| Crystal | Space group | Case | Theory | Remark | Result |
|---|---|---|---|---|---|
| Si0.5Ge0.5(100)-(2×1), with one H on each dimer atom | - | loss peak (mostly the Si-H stretch of SiH bonded to two Ge and Si) in the infrared difference spectrum (after less before, reacting groups only, field normal to the surface, 20 cm-1 line width) of the step Si-H* + MoO2Cl2 → Si-MoO2Cl* + HCl, 1.2 nm² cell | r2SCAN+rVV10 | not checked against measurements; this method's intensities are noisy on Si and Ge, and weak ones by twofold or more; one random arrangement of the alloy; the product may have lower forms | lost infrared intensity, normalised to one cell and quoted for a single line of matching height 17 km/mol |
| NiAl grain boundary (CsCl prototype, asymmetric tilt, rotation axis [110], rotation angle 78.6°, GB planes (0 0 1)/($\bar{7}$ 7 2)) | - | - | PBEsol + Landauer transport | the same calculation in r2SCAN missed its lab check on pure metals' clean boundaries | areal resistance 0.718 fΩ m²; average electron reflection coefficient, incident from the (0 0 1) grain 40.5 %; average electron reflection coefficient, incident from the ($\bar{7}$ 7 2) grain 44.0 %; area-normalised Landauer conductance, G/A 0.5876 ×10¹⁵ S/m² |
| ZnO (zinc oxide) | - | Al$_\text{Zn}$–V$_\text{Zn}$, charge 0, spin 1/2, about C1 symmetry, nucleus: Zn with 4 O at 1.93 to 2.01 Å, 2.01 Å from the atom with the most spin | HSE06 hybrid DFT | - | C$_{Q}$(⁶⁷Zn) 17.4 MHz; electric field gradient asymmetry parameter 0.13; spin-up minus spin-down electron count in the atom's Voronoi cell 0.007 electrons; l = 0 projected spin population in the atom's PAW sphere -0.004 electrons; site-projected net spin of p character (PAW sphere) -0.007 electrons; d-projected spin magnetization within the atom's PAW sphere 0.018 electrons |
| gas-phase oxidative addition of H$_{2}$O to Ru(CO)$_{4}$ to form RuH(OH)(CO)$_{4}$ | - | - | transition-state theory with Eckart tunneling on ωB97M-V//ωB97X-D3(BJ) | this method missed its lab check on rates; may be far slower at low pressure | log₁₀ reaction probability per collision (100 °C, high-pressure limit) -14.2; log₁₀ reaction probability per collision (200 °C, high-pressure limit) -12.2; log₁₀ reaction probability per collision (300 °C, high-pressure limit) -10.8; log₁₀ reaction probability per collision (400 °C, high-pressure limit) -9.8 |
| IrIn$_{2}$ | Fddd | r2SCAN-optimized geometry with lattice parameters a < b < c | HSE06 hybrid DFT | - | product of bulk resistivity and electron mean free path for current along a, with constant mean free path 12.0 ×10⁻¹⁶ Ω m²; ρλ along the b axis at constant λ 16.8 ×10⁻¹⁶ Ω m²; c-axis ρ₀λ figure of merit in the constant-mean-free-path approximation 15.1 ×10⁻¹⁶ Ω m²; ρλ (constant λ, from direction-averaged σ) 14.3 ×10⁻¹⁶ Ω m² |
| the reaction H2* → 2 H* on Si-terminated tetragonal MoSi2(112) | - | - | harmonic transition-state theory on RPBE//rev-vdW-DF2 | - | log10(k$_{f}$/s⁻¹) at 200 °C 2.2; log10(k$_{f}$/s⁻¹) at 300 °C 3.5; log10(k$_{f}$/s⁻¹) at 400 °C 4.3; log10 k$_{b}$ (s⁻¹ per site, unit coverages) at 300 °C -1.5; log10 of the reaction probability per incident gas molecule at 300 °C -8.7 |
| the reaction BN(CH3)2* → N(CH3)2* + B* on Mo(110) | - | - | rev-vdW-DF2 | - | length of the breaking B-N bond in the transition state 2.34 Å; ν‡ (magnitude of the imaginary frequency, fixed slab) 263 cm^-1; transition-state net Bader charge of the adsorbate -0.86 e; ZPVE correction to the forward barrier height -0.07 eV |
| β-Si3N4(0001) with 6.0 Cl and 6.0 NH per nm² | - | etch step (*N)2(*NH)SiCl + HF(g) + NH3(g) → (*N)2(*NH)SiF + HCl(g) + NH3(g) (HF replacing Cl, with NH3 as the proton's relay), 1.50 nm² cell | r2SCAN+rVV10 | - | zero-point contribution to the pre-reaction co-adsorption energy of the two molecules 0.15 eV; ZPE(separated products) − ZPE(separated reactants) -0.03 eV |
| TaGe$_{2}$ (tantalum digermanide) | P6$_{2}$22 | geometry optimized at the r²SCAN level | r2SCAN + Boltzmann transport with a constant mean free path | this method missed its lab check | ordinary Hall coefficient for B ∥ a and ω$_{cτ}$ ≪ 1 at 295 K (R$_{H}$ < 0 for electrons) 3.63 ×10⁻¹⁰ m³/C; 295 K low-field ordinary Hall coefficient (B along c, electrons negative, holes positive) 4.73 ×10⁻¹⁰ m³/C; orientationally averaged weak-field ordinary Hall coefficient at 295 K 3.99 ×10⁻¹⁰ m³/C |
| bare Ru(0001) | - | tetraisopropoxohafnium adsorbed on a full inhibitor layer of (dimethylamino)trimethylsilane (bound by SiMe3(NMe2) → SiC5H14N* + ½ H2; 1.9 per nm²), 1.57 nm² cell | rev-vdW-DF2//r2SCAN+rVV10 | not checked against measurements | E$_{ads}$ of the molecule (negative = bound) -0.20 eV |
| an adlayer of TiCp on Si/Ti-terminated C54-TiSi2(131) (axes a < b < c) | - | 1.11 nm² cell | rev-vdW-DF2 | not checked against measurements; at best metastable in rev-vdW-DF2 | integral formation energy per adsorbate at 5.4 nm⁻², Ti(s)/CH$_{4}$(g)/H$_{2}$(g) references 4.54 eV |
| wurtzite Al$_{0.67}$Sc$_{0.33}$N containing 8.33 at.% boron relative to total cations | - | (0001)-oriented film at -3% epitaxial strain, biaxial, one Al$_{28}$Sc$_{16}$B$_{4}$N$_{48}$ special quasirandom structure, uniform switching through the hexagonal layered (h-BN-type) phase | GGA-PBEsol | - | half the switched polarization along c 117.0 μC/cm2 |
| Ir (iridium) | Fm$\bar{3}$m | chlorine interstitial at the 60-degree dislocation with a 1/2⟨110⟩ Burgers vector, b = 1/2⟨110⟩, line direction ⟨110⟩, slip plane (111), defect spacing of 8.1 Å along the line | GGA-PBEsol | - | nearest-neighbor distance of Cl in the bulk 2.06 Å; Löwdin partial charge of Cl in bulk material 0.58 e |
| gaseous MnMe2⁺ | - | quintet, cation of: dimethylmanganese | ωB97X-D3(BJ) | - | E$_{ZPE}$ 1.897 eV |
| molecular O$_{2}$ at an interstitial site in a-In-Zn-O (In:Zn atomic ratio 1:5) | - | - | HSE06 hybrid DFT | a learned potential made the glass; not checked against measurements, and a related check on crystals missed; the sites that gave a value needn't be typical | standard deviation over sites beside voids of the effective correlation energy U 0.75 eV |
| one Cu atom on free-standing pristine monolayer 1H-MoTe2 | - | - | rev-vdW-DF2 on r2SCAN+rVV10 geometries | the same calculation in r2SCAN+rVV10 missed its lab check | maximum binding energy over all sites, relative to the free atom (positive = bound) 1.58 eV; transition-state energy relative to the isolated atom, for passage through the sheet -0.64 eV |
| N-decorated O vacancy near the interface of amorphous Al$_{2}$O$_{3}$ on amorphous In$_{3}$GaZn$_{2}$O$_{8}$ | - | d$_{int}$ = 6.7 Å (in a-In$_{3}$GaZn$_{2}$O$_{8}$, from interface #2) | r2SCAN meta-GGA | one site in one model; a metastable level in HSE06; the glass itself may hold the carrier; includes a wider rearrangement of the stack; an unsure charge correction; the same calculation in HSE06 missed its lab check | (+4/+3) charge transition level above the a-In$_{3}$GaZn$_{2}$O$_{8}$ VBM 0.83 eV |
| R-type BN homobilayer with Ab Bc stacking | - | 2 GPa pressure applied perpendicular to the layers, first letter is the lowest site, anion sites in capitals | rev-vdW-DF2 | not checked against measurements | ΔV (top vacuum − bottom vacuum) 193.2 mV; interlayer shear mode frequency in the rigid-layer approximation 43.8 cm^-1; rigid-layer breathing mode frequency 112.7 cm^-1; difference in mean electrostatic potential at the atomic sites (upper layer minus lower) 187.5 mV |
| YNiB$_{4}$ | I4/mmm | geometry optimized at the r²SCAN level | PBEsol + Boltzmann transport with a constant mean free path | the same calculation in r2SCAN missed its lab check; a component's sign depends on the scattering that is assumed | ordinary Hall coefficient for B ∥ a and ω$_{cτ}$ ≪ 1 at 295 K (R$_{H}$ < 0 for electrons) -1.54 ×10⁻¹⁰ m³/C; 295 K low-field ordinary Hall coefficient (B along c, electrons negative, holes positive) -10.9 ×10⁻¹⁰ m³/C; orientationally averaged weak-field ordinary Hall coefficient at 295 K -4.66 ×10⁻¹⁰ m³/C |
| an As dangling bond (backed by one Al, one Ga and one In) near the interface of Al2O3 on As-terminated In0.5Ga0.5As(001) | - | 1.1 Å into the In0.5Ga0.5As from interface 1, the upper As-terminated (001) face of In0.5Ga0.5As against Al2O3, total charge 0, reaction: As• + H2 → As-H + H | HSE06 hybrid DFT | one path at one site in one model; the released atom ends up bonded, not free; not checked against measurements | E$_{FS}$ − E$_{IS}$ -0.29 eV |
| single gas-phase pair of neutral Mo atoms | - | CM-frame energies, classical scattering off the repulsive wall of the lowest electronic state found | scalar-relativistic LDA | not checked against measurements | momentum transfer cross-section σ$_{mt}$ at a collision energy of 100 eV 4.28 Å²; momentum transfer cross-section σ$_{mt}$ at a collision energy of 300 eV 2.94 Å²; momentum transfer cross-section σ$_{mt}$ at a collision energy of 1000 eV 1.73 Å²; momentum transfer cross-section σ$_{mt}$ at a collision energy of 3000 eV 0.914 Å² |
| an isolated pair of neutral Te and Tl atoms | - | lowest electronic state found, head-on collision, by centre-of-mass energy | scalar-relativistic CCSD(T) | not checked against measurements | closest-approach distance at 300 eV 1.045 Å |
| pyrrole adsorbed on Si(100)-(2×1), with one OH and one H on each dimer, and every OH on the same side of the row | - | coverage 0.85 per nm², intact | r2SCAN+rVV10 | not checked against measurements | E$_{slab}$+ads − E$_{slab}$ − E$_{ads}$,free -0.62 eV |
| otherwise H-covered Ge(110) | - | reaction SiH3* → SiH* + H2(g) (elimination from an adsorbed fragment; the group's H leaves with one of its own H atoms) at two bonded surface atoms (Ge-SiH3 and Ge-H), 1.36 nm² cell | r2SCAN+rVV10 | not checked against measurements | net reaction energy to the desorbed, separated products 1.96 eV; ΔE$_{rxn}$ (adsorbed products, before desorption) 1.90 eV; ΔE$_{des}$ of the gaseous product 0.06 eV |